[r2SCAN+rVV10] Ga2NiRhCa (space group I-4m2, #119): near-Fermi-level density of states (DOS, window half-width ≈ 0.2 eV) = 0.405 states/eV per atom